* α-cristobalite SiO2(101) surface with 4.9 single silanol groups per nm², band of the rock of CH3 bonded to C (mixed with the rock of CH3 bonded to N; the highest in wavenumber of 3 such; 4 modes per cell) at the reacting site after the step O-H* + Hf(NEtMe)4 → O-Hf(NEtMe)3* + HNEtMe, 1.6 nm² cell: r²SCAN+rVV10 (remark: such values missed their lab check in r2SCAN+rVV10; the product may have lower forms) harmonic vibrational frequency of the band's lowest mode 1078 cm⁻¹, ν̃_harm of the band's highest-wavenumber component 1096 cm⁻¹